First-principles data

According to r2SCAN meta-GGA, the Ta–H complex (Ta_Hf–H_i) in ordered Hf0.5Zr0.5O2 (#7) (defect with net charge 0 in the polar orthorhombic polymorph, (001) planes occupied alternately by hafnium and zirconium) (remark: such values missed their lab check, which had only other elements) has an initial-state chemical shift of the zirconium 3d binding energy for one atom 2.6 Å from the centre of the defect, referenced to the perfect lattice of 0.17 eV, an initial-state chemical shift of the zirconium 3d binding energy for one atom 2.9 Å from the centre of the defect, referenced to the perfect lattice of 0.04 eV, an initial-state chemical shift of the zirconium 3d binding energy for one atom 3.1 Å from the centre of the defect, referenced to the perfect lattice of 0.17 eV, an initial-state chemical shift of the hafnium 4f binding energy for one atom 3.7 Å from the centre of the defect, referenced to the perfect lattice of -0.17 eV and an initial-state chemical shift of the hafnium 4f binding energy for one atom 5.4 Å from the centre of the defect, referenced to the perfect lattice of 0.14 eV.
According to r²SCAN+rVV10 on rescaled rev-vdW-DF2 geometries, subsurface interstitial H under the Ru(10-10) surface (1.4 H atoms/nm², most stable site 2.15 to 4.3 Å deep) has an absorption energy of H relative to ½ H2(g) (negative = exothermic) of 0.33 eV.
According to rev-vdW-DF2, the reaction PtCl2(CO)2* → PtCl2(CO)* + CO* on Si-terminated PtSi(011) (axes b < a < c) precovered with 17.7 Pt per nm² (in-plane cell area 1.58 nm²) (remark: this method missed its lab check on clean surfaces' barriers; the surface itself rearranges; an adsorbed state may be short-lived) has an activation energy (Ea) relative to the adsorbed reactant state of 0.01 eV.
According to r²SCAN molecular dynamics, the Si knock-on in silicon carbide (#186) (polytype 4H, PKA site: one of the inequivalent sites, coordination: 4 C, cell: 192 atoms, 0 K, recoil angle: ~3° to [0001] and 3° to a bonded neighbor's direction, impact parameter: 0.1 Å to C at 1.9 Å along the recoil axis, recoil energy: 61.6 eV, one trajectory) has a number of carbon vacancies remaining of 0.00, a number of silicon vacancies remaining of 0.00, a number of displaced atoms remaining (interstitial, off-site or antisite) of 2, a like-atom replacement count of 0.00 and a final PKA distance d_final from its starting site of 1.6 angstrom.
According to HSE06 hybrid DFT, an Os-for-Ti substitution (OsTi) in tetragonal strontium titanate (#140) (charge -1, spin 1/2, about C4h symmetry, nucleus: Ti with 6 O at 1.85 to 2.02 Å, 3.87 Å from the atom with the most spin, mean of 2 alike) (remark: hardly checked against measurements for such a metal; some of the distortion may be the host's own) has an A_iso(⁴⁷Ti) of -0.59 MHz and a ⁴⁷Ti anisotropic hyperfine coupling b (A∥ = a + 2b) of 0.16 MHz.
According to PBE0-D3(BJ)//ωB97X-D3(BJ), the gas-phase ligand exchange Mo((CH3)3CN)2(N(CH3)2)2 + AlH3 → MoH((CH3)3CN)2(N(CH3)2) + AlH2(N(CH3)2) (remark: not checked against measurements) has a ΔH_rxn at 298 K of -39.6 kJ mol⁻¹.
At the HSE06 hybrid DFT level, a Sn-for-Zn substitution (SnZn) in zinc-blende ZnTe (charge state 0, optimized geometry with off-center Sn, similar to an interstitial-vacancy complex) shows an interatomic distance from Sn to each of its 3 nearest Te among the neighbours of Sn and of its original site of 2.90 angstrom, a longitudinal force constant between Sn and each of the 3 nearest Te atoms neighboring it or its starting site of 4.1 eV/Å², an interatomic distance from Sn to each of its 3 nearest Zn among the neighbours of Sn and of its original site of 3.22 angstrom, a longitudinal force constant between Sn and each of the 3 nearest Zn atoms neighboring it or its starting site of 1.1 eV/Å², a Sn–Te distance (4th nearest Te among the neighbors of Sn and of its original site) of 4.18 angstrom and a radial force constant for the 4th shortest Sn–Te contact (counting Te atoms neighbouring Sn or its unrelaxed site) of 0.0 eV/Å².
At the r2SCAN meta-GGA level, a Zn atom (bonded to 4 O; 3.81 Å from the defect) at an O vacancy (charge 0; the missing O was bonded to 2 In, 1 Ga and 1 Zn; nearest metals In at 2.3 Å, In at 2.4 Å, Zn at 2.5 Å, Ga at 3.0 Å and Zn at 3.2 Å) in non-crystalline In–Ga–Zn oxide with [In]:[Ga]:[Zn] = 2:1:3 (remark: not checked against measurements; a learned potential made the glass; with the core hole its sign may differ) shows a Zn 1s binding energy shift in the initial-state approximation, relative to the Zn mean in the pristine film of -0.61 eV and an initial-state ΔBE(Zn 1s) vs. the same atom without the defect of -0.30 eV.
At the DD-PBE0 on HSE06 geometries level, a Pd-for-Zn substitution (PdZn) in wurtzite zinc oxide (#186) (charge +1, spin 3/2, about C3v symmetry, nucleus: Pd with 4 O at 2.03 to 2.06 Å, part of the defect and with the most spin) (remark: transition-metal guests' couplings missed their lab check; the orbital term is left out, and may be large) shows an axial term (A∥ − a)/2 of the hyperfine interaction with the palladium-105 nucleus of 1.88 MHz.
According to r2SCAN meta-GGA, interstitial Ca in a-Si:H with 10 at.% H (q = +1, average of the lowest-energy sites of the cells) (remark: a learned potential made the glass; charge or spin leaves the guest in some cells) has a total spin magnetic moment of 1 μ_B.
At the rev-vdW-DF2 level, an ordered monolayer of the amine C18H39N (R-NH2 → RNH2*, R = octadecyl) on unpassivated (110) face of rutile-structured GeO2 (molecular coverage 3.74 nm⁻², 2 per periodic cell) (remark: this kind of calculation missed its lab check; sensitive to the slab's thickness) shows an adlayer thickness from the outermost atom of the uncoated surface to that of the adsorbates, disregarding hydrogen of 16.5 angstrom.
According to HISS, interstitial O near the interface of amorphous Al2O3 on β-Ga2O3(-201) (3.1 Å into the amorphous Al2O3 from interface 1, bonded to 2 Al + 1 O at charge +2, bonded to 3 Al at charge -2) (remark: one site in one model; a metastable level in HSE06; its depth differs with its charge; the same calculation in HSE06 missed its lab check) has an ε(0/-1) − E_VBM(β-Ga2O3) of 4.07 eV and an ε(-1/-2) − E_VBM(β-Ga2O3) of 3.08 eV.
At the PBEsol on r²SCAN geometries level, Cu migration by the vacancy mechanism in RhSi (Pnma) (on Rh's site, paired with a vacancy of Rh, axes b < a < c) (remark: not checked against measurements) shows an impurity–vacancy binding energy (positive if attractive) of 0.48 eV.
According to r2SCAN meta-GGA, the SnS-type monolayer SnGeS2 with Ge and S in the upper half and Sn and S in the lower half (optimized from a polar starting geometry) (remark: not checked against measurements) has an a_armchair of 4.660 angstrom, a lattice parameter in the zigzag direction of 3.716 angstrom, a geometric thickness (between the outermost planes of atomic centers) of 2.77 angstrom, a polar cation displacement along the armchair direction of 0.655 angstrom, an in-plane 2D polarization of 482 pC/m and an electrostatic potential step ΔV (upper minus lower vacuum) of -0.446 V.
According to r²SCAN+rVV10, the etch step CF4(g) → CF3 (on 1 Pt) + F (on 1 Pt) (CF4 breaking its C-F bond) on bare Pt(111) (1.07 nm² cell) (remark: its electronic state is in doubt) has an interatomic F-C distance in the activated complex (bond cleaved by the reaction) of 2.32 angstrom and a lower-bound estimate of the imaginary harmonic frequency at the transition state of 144 cm-1.
According to PBEsol with spin-orbit coupling, a single quintuple layer of Al2S2Se in the α-In2Se3 type with S-Al-S-Al-Se atomic sheets from the bottom (relaxed starting from the polar arrangement, bottom metal 4-fold, top metal 6-fold coordinated) (remark: not checked against measurements) has a Γ-point valence band edge referenced to the upper vacuum level of -6.065 eV and an EC(M) − E_vac,top of -5.174 eV.
According to rev-vdW-DF2//r²SCAN+rVV10, the ligand transfer F* + WCl6 → Cl* + WFCl5, which hands Cl to a top Hf atom (originally bonded to 6 F) on (100) facet of HfF4 (surface area of 1.52 nm² per cell) (remark: r2SCAN+rVV10 missed its lab check on barriers; a more strongly bound state lies off this path) has an overall energy barrier, desorption included (largest energy rise from any state to any later state) of 0.81 eV.
According to LAK ΔSCF on r²SCAN geometries, a Ti atom (bonded to 1 C at 1.95 Å and 5 N at 2.08 to 2.21 Å; bonded to the added C; in the electrode's outer plane) at interstitial C (2.1 Å into the monoclinic HfO2(010) from the electrode's outer plane) in a stack of TiN(001)/monoclinic HfO2(010)/TiN(001) capacitor (remark: atoms' shifts narrowly missed their lab check; one small model of the interface; the stack has a lower, rebuilt form; includes a wider rearrangement of the stack; atoms move off their sites) has a Ti 2p core-level shift relative to the same atom in the defect-free structure of 0.39 eV.
According to RPBE//r²SCAN+rVV10, the etch step CF4(g) → CF3 (on 1 Al and 1 O) + F (on 1 Al) (CF4 breaking its C-F bond) on amorphous Al2O3 (bare surface) (simulation cell of 1.11 nm²) (remark: not checked against measurements; one patch of a glass that a learned potential made) has an energy change on adsorption of the intact reactant (negative if bound) of 0.11 eV and an E(product) − E(separated reactants) of -1.69 eV.
According to DD-RSH-CAM, Li on Al's site in GaAl3P4 (P-43m) (an ordered alloy) has a zero-phonon line (ZPL) for electron capture at q = -1 of 1.57 eV, a structural relaxation energy after a defect of charge -1 captures an electron of 0.41 eV, a mean energy of the phonons coupled to electron capture by a center of charge -1 of 37 meV, a lower limit on the Huang–Rhys factor for electron capture by a center of charge -1 of 11.1, a classical ΔEb for nonradiative electron capture at charge -1 of 0.82 eV and an emission maximum assuming radiative electron capture by a center of charge -1 of 1.16 eV.
According to optB88-vdW//rev-vdW-DF2, the reaction Ni(EtCp)* → Ni* + (EtCp)* on Al-terminated Ni2Al3(10-11) (remark: this method puts whole depositions too far uphill) has a reaction energy relative to isolated adsorbed species, without coadsorbate interactions of 0.60 eV.
At the r2SCAN meta-GGA level, an O atom (bonded to 4 Zn; 3.51 Å from the defect) at an O vacancy holding one H (charge -1; as H on metal; the missing O was bonded to 1 Ga and 3 Zn; nearest metals Zn at 1.5 Å, Ga at 1.7 Å, Zn at 2.0 Å, Zn at 2.3 Å and Ga at 3.5 Å) in non-crystalline In–Ga–Zn oxide with [In]:[Ga]:[Zn] = 1:3:6 (remark: not checked against measurements; a learned potential made the glass; metals trap two of the electrons, and in HSE06 such forms are almost never as stable as charge +1; without the cell's charged background, about 0.2 eV higher per unit of positive charge; with the core hole its sign may differ) shows an O 1s binding energy shift in the initial-state approximation, relative to the O mean in the pristine film of 0.22 eV and an initial-state ΔBE(O 1s) vs. the same atom without the defect of 0.01 eV.
At the r²SCAN+rVV10 level, an isolated Ir adatom on strained Al(111) (in-plane εxx = εyy = −1.5%) (remark: not checked against measurements) shows an adatom migration barrier for hopping in the most favorable direction of 0.200 eV and an activation energy for adatom exchange with a surface atom of 0.583 eV.
According to rev-vdW-DF2 + harmonic transition-state theory, diffusion of H toward the bulk at the Al/Ru-terminated RuAl(110) surface (H coverage 1.3 atoms/nm², from the most stable subsurface site up to 2.15 Å deep to the most stable site at 2.15–4.3 Å depth, tunneling neglected) (remark: not checked against measurements) has a log₁₀ k (T = 200 °C, k in s⁻¹) of 10.4, a log₁₀ k (T = 300 °C, k in s⁻¹) of 10.9 and a log₁₀ k (T = 400 °C, k in s⁻¹) of 11.3.
According to r²SCAN+rVV10//rev-vdW-DF2, the reaction SiH3CH3* → SiH2CH3* + H* on Si-terminated TaSi2(10-12) precovered with 7.9 CH3 per nm² (in-plane cell area 1.53 nm²) (remark: the same calculation in rev-vdW-DF2 missed its lab check on clean surfaces' barriers; the layer has a lower arrangement that the search missed; the surface itself rearranges; counts from the reactant's rearranged layer; the top may be too high, as its layer is in a higher form than the reactant's; only an estimate, as no saddle converged) has an ETS relative to the gas-phase reactant of 0.05 eV and a change in apparent activation energy relative to the clean surface, both measured from the gas phase of 0.89 eV.
At the RPBE on rescaled r²SCAN geometries level, a freestanding 1.26 nm (100) film of AlCu3 (#59) (6 atomic planes thick, axes chosen so that a is shorter than b) (remark: this method missed its lab check on elements' work functions) shows a WF of 4.63 eV.
According to RPBE//rev-vdW-DF2, the reaction Ir(MeCp)(cod)* → Ir(MeCp)* + cod* on Ir(211) precovered with 7.7 NH per nm² (1.82 nm² cell, cod: 1,5-cyclooctadiene) (remark: DFT didn't follow the whole path) has an ETS relative to the gas-phase reactant of 2.59 eV.
According to HSE06 on r²SCAN geometries, AlN (space group P63mc) doped with 1.3×10²¹ cm⁻³ Ga (2.78% of the Al sublattice) (regularly spaced neutral dopants, constrained to the pristine r2SCAN cell, no SO coupling) (remark: not checked against measurements) has a free carriers per dopant in the host bands of 0.00, a calculated undoped band-gap energy Eg0 of 5.582 eV and a calculated energy gap between the highest occupied and lowest unoccupied bands of the doped cell on the k-point mesh of 5.518 eV.
According to ωB97M-V//ωB97X-D3(BJ), the gas-phase dissociation As(NEt2)2(OH) → As(NEt2)2 + OH (remark: not checked against measurements) has a 0 K bond dissociation energy of 3.64 eV.
At the r²SCAN on HSE06 geometries level, the Hf–Hf complex (HfSi–HfSi) in beta-silicon nitride (#176) (charge -1, spin 1/2, about C1 symmetry, nucleus: Si with 4 N at 1.66 to 1.74 Å, 3.06 Å from the atom with the most spin) (remark: the isotropic part lacks core polarization) shows a ²⁹Si isotropic hf coupling (Axx + Ayy + Azz)/3 of -48.0 MHz and an axial spin-dipolar term b of the ²⁹Si A-tensor (A∥ = a_iso + 2b) of -2.41 MHz.
According to LAK on r²SCAN geometries, a Ga atom (bonded to 5 O; 2.64 Å from the defect) at interstitial H (charge -1; as H on metal; nearest metals Ga at 1.5 Å, Ga at 2.6 Å, Ga at 2.8 Å, Ga at 3.4 Å and Zn at 3.4 Å) in non-crystalline In–Ga–Zn oxide with [In]:[Ga]:[Zn] = 1:2:1 (remark: such values missed their lab check; a learned potential made the glass; usually not the lowest form at this charge; includes a lasting rearrangement of the glass) has a ⁷¹Ga quadrupole coupling constant (C_Q) of -24.7 MHz.
At the harmonic transition-state theory on RPBE//rev-vdW-DF2 level, the reaction MoH2Cp2* → MoH2(cyclo[CCHCHCHCH])(Cp)* + H* on Mo(110) precovered with 4.6 H per nm² (1.75 nm² cell) (remark: an adsorbate's ring lies on the surface, and has nearly left its metal; may be too fast, as any rise to the separated fragments isn't counted) shows a log10 kf(200 °C) in s⁻¹ of 4.1, a log10 kf(300 °C) in s⁻¹ of 5.6 and a log10 kf(400 °C) in s⁻¹ of 6.8.